{"formula": "GaNiRuSc", "sg": "F-43m, no. 216", "xc": "PET-OMat-S (machine-learned potential)", "formation energy [eV/atom]": -0.52}
{"formula": "RuCu3Ni2Pt2", "sg": "Fmmm, no. 69", "xc": "r2SCAN meta-GGA", "density of states within about 0.4 eV of the Fermi level [states/eV per atom]": 1.061, "highest zone-centre vibration of the computed cell [cm⁻¹]": 271.6, "energy of mixing from PtNiCu2 and PtNiRu2 in the P4/mmm structure [meV/atom]": 41.34}
{"formula": "MgRuSn2O6", "sg": "C2/m", "xc": "PBEsol+DMFT", "largest lasting moment of a d shell in the paramagnet [μB]": 0.604, "largest instantaneous moment of a d shell [μB]": 1.364, "mass enhancement of the quasiparticles": 1.887}
{"formula": "Ag4Mg2Ba", "sg": "I4/mmm, no. 139", "xc": "HSE06 hybrid DFT", "volume [Å³/atom]": 23.0}